{"compound": "baddeleyite (zirconia)", "system": "La(Zr)–H(i) center, charge -1, spin 1/2, about C1 symmetry, nucleus: Zr with 7 O at 2.09 to 2.27 Å, 3.32 Å from the atom with the most spin", "method": "PBEsol on HSE06 geometries", "remark": "hardly checked against measurements for such a metal; this charge is never the stable one; the orbital term is left out, and may be large; the isotropic part lacks core polarization", "⁹¹Zr anisotropic hyperfine coupling constant b (A∥ = a + 2b) [MHz]": -5.44}